DFT results

Calculations on intermetallic MgCu₇Al₅ in #44 with r²SCAN yield a density of 5.67 g/cm^3, an E_compound − E_competing phases of 41 meV/atom, a cohesive energy per atom of 3.81 eV atom⁻¹ and a DOS at the Fermi level of 0.21 per eV per atom.
Calculations on intermetallic Fe₅Ni₃ in #123 with r²SCAN yield a density of 8.31 g/cm^3, an E_compound − E_competing phases of 21 meV/atom, a cohesive energy per atom of 4.72 eV atom⁻¹ and a DOS at the Fermi level of 0.65 per eV per atom.
Calculations on tantalum germanide (TaGe) in #198 with r²SCAN yield a mean formation energy of a set of vacancies of 2.71 eV.
With HSE06, we obtain for K2ZnSnSe4 in I-42m an atomic volume of 28 Å3/atom.